{"compound": "β-Si3N4(0001) surface with 6.0 NH2/nm² and 6.0 NH/nm²", "system": "reaction N-H* + VCl4 → N-VCl3* + HCl (first ligand exchange), A = 1.50 nm² per surface cell", "method": "rev-vdW-DF2//r²SCAN+rVV10", "remark": "r2SCAN+rVV10 missed its lab check on barriers; a lower path may exist; other bonds change too", "Ea,rev (from adsorbed products) [eV]": 1.12}
{"compound": "otherwise hydrogen-terminated Si(001)-2×1 surface", "system": "reaction Ge2H5* + H* → GeH2* + GeH4(g) (elimination from an adsorbed fragment; the group's GeH3 leaves with the other site's H, and its Ge atom bonds to that site) at the two atoms of one dimer (Si-Ge2H5 and Si-H), in-plane supercell area of 2.36 nm²", "method": "HSE06-D3(BJ)//r²SCAN+rVV10 with a ωB97M-V cluster correction", "remark": "not checked against measurements; a higher saddle may lie on the way; other bonds change too; the saddle covers only part of the step", "activation barrier for the reverse reaction, starting from the adsorbed products [eV]": 1.36}
{"compound": "amorphous SiO2 with 1.4 free OH per nm²", "system": "ligand transfer O* + TaF5 → O-TaF4* + F*, which hands F to a top Si atom (originally bonded to 4 O), 1.45 nm² cell", "method": "ωB97M-V//r²SCAN+rVV10", "remark": "not checked against measurements; a higher saddle may lie on the way; a lower path may exist; one patch of a glass that a learned potential made; other bonds change too; the barrier may be largely the molecule's release from another site; the site is in a strained three-membered ring; the surface is metastable, as it has a lower form", "reverse activation energy [eV]": 2.00}
{"compound": "Ge(110), with one F on each top Ge atom", "system": "etch step (*Ge)GeF3 + HF(g) → *GeH + GeF4(g) (HF breaking the last Ge-Ge back bond; once the site has reacted with 2 F2), 1.36 nm² cell", "method": "rev-vdW-DF2//r²SCAN+rVV10", "remark": "r2SCAN+rVV10 missed its lab check on barriers; may include the relief of strain in an etched pit; other bonds change too", "Ea,rev (from adsorbed products) [eV]": 2.36}